Simulation summary

WMoSi4 (space group Cmmm), (010) surface, 7.9 Å film
functional: PBE
surface energy γ: 2.34 J/m^2

GeC (space group R-3m), (11-20) surface, 16.3 Å film
functional: PET-OMat-S (machine-learned potential)
surface energy γ: 1.50 J/m^2

(101) titanium diantimonide surface (space group I4/mcm), t_film = 8.7 Å
functional: PET-OMAD-S (machine-learned potential)
surface energy γ: 0.99 J/m^2

(0001) ilmenite nickel titanium oxide surface (space group R-3), t_film = 9.2 Å
functional: r2SCAN
surface energy γ: 1.20 J/m^2

wurtzite GaSb (space group P63mc), (10-10) surface, 3.8 Å film
functional: PET-OMAD-S (machine-learned potential)
surface energy γ: 0.42 J/m^2

(110) CuAu-type LiBi surface, t_film = 18.8 Å
functional: r2SCAN
remark: doubtful: it includes the strain energy of another functional's geometry
surface energy γ: 0.38 J/m^2

(100) GeSiO4 surface (space group Pmn21), t_film = 7.0 Å
functional: PET-OMAD-S (machine-learned potential)
surface energy γ: 2.42 J/m^2

(11-20) PbGe2C surface (space group P-6m2), t_film = 9.8 Å
functional: PBE
surface energy γ: 0.52 J/m^2